Calculated properties

| crystal | space group | system | method | remark | result |
|---|---|---|---|---|---|
| VSn4S3Se7 | P3m1 | - | r²SCAN+D3(BJ) | - | density of states within about 0.4 eV of the Fermi level 0.215 states/eV per atom; spin polarisation near the Fermi level 65.03 %; largest spin moment on one atom 1.675 μB |
| CaIr4Si2 | P42/mnm | - | PET-OMat-S (machine-learned potential) | - | lowest optical phonon at the zone centre (negative if imaginary) 63.26 cm⁻¹ |
| Cd₆SSe₅ (100) | Cmmm | 8.4 Å thick layer | PBEsol | doubtful | work function 5.1 eV |
| ZrNbCu2Si4 | P4mm | neutral Cu vacancy, 32-atom cell | PBEsol | - | density of states within about 0.4 eV of the Fermi level 0.259 states/eV per atom |
| La₂GeI₂ | P3̄m1 | - | HSE06+D3(BJ) | - | mean electron effective mass 0.33 m_e |
| Ba3FeSn2O9 | P-3m1 | neutral O interstitial, 30-atom cell | HSE06 | doubtful: the cells may differ in a second way, such as a distortion that only some of them made, so their differences needn't come from the stated change | density of states within about 0.4 eV of the Fermi level 0.004 states/eV per atom; largest spin moment on one atom 3.492 μB |
| Pt₂ScSi₂ | P4/nmm | Zr at the Sc position, site fraction 1/8 | HSE06 | - | density of states within about 0.4 eV of the Fermi level 0.342 states/eV per atom |
| ZrInSb2 | Amm2 | (010) surface, 5.9 Å film | HSE06 | - | calculated band gap 0.0 eV |
| Ir5Sn7 | I4mm | Pt substituting for Ir (9-fold site), 1 in 15 | SCAN+rVV10 | - | density of states within about 0.4 eV of the Fermi level 0.320 states/eV per atom |
| Ga2NAs | Pm | P substituting for N (site 3 of 3), 1 in 6 | PBEsol | doubtful: this method may have relaxed the cell to another structure than the given one | substitution energy -0.6 eV |
| Ta2RuN3 | P-62m | (10-10) surface, 4.4 Å film | mBEEF | doubtful: it includes the strain energy of another functional's geometry | surface energy 3.0 J/m2 |
| Au₈V (110) | I4/mmm | 6.2 Å thick layer | PBEsol | not the ground state | net magnetic moment 0.3 μB/atom |
| Al₅Co₂Ta | I4/mmm | - | HSE03 | - | calculated band gap 0.0 eV |
| BaAgSF | P4/nmm | (100) surface, 16.8 Å film | BEEF-vdW | doubtful: it includes the strain energy of another functional's geometry | surface energy 0.6 J/m2 |
| In₂Hg₂Sr | I4/mmm | Sn at the In position, site fraction 1/10 | r²SCAN | - | substitution energy 0.2 eV |
| LuH₂Br | R3̄m | freestanding sheet, 2-layer | PET-OMAD-S+D3(BJ) (machine-learned potential) | - | cleavage energy 0.5 J/m2 |
| Na4UO5 | I4/m | (001) surface, 6.9 Å film | MACE-MPA-0 (machine-learned potential) | - | surface energy 0.5 J/m2 |
| Sn₃GeS₆SeTe | Cm | - | PBEsol | - | energy of mixing from Sn4S6SeTe and Ge4S6SeTe in the R3m structure 9.064 meV/atom |
| Ti2TaMo6 | C2/m | (010) surface, 13.2 Å film | EAM (force field) | - | surface energy 2.2 J/m2 |
| MnSrF₅ | C2/c | O at the F position (site 1 of 3), site fraction 1/20 | HSE06 | not the ground state | net spin moment of the cell 15 μB; largest spin moment on one atom 3.444 μB |
| Pd6Al5 | Immm | (001) surface, 19.3 Å film | HSE06 | - | work function 4.8 eV |
| AgNi₆Ir | Fmmm | - | BEEF-vdW | - | net magnetic moment 0.6 μB/atom |
| B-type scandia | - | Se at the O position (site 3 of 5), site fraction 1/27 | r²SCAN | - | substitution energy 5.7 eV |
| Pt₃Te₈ | R3̄ | neutral H interstitial, 33-atom supercell | r²SCAN | - | largest shift of a host atom 0.074 Å |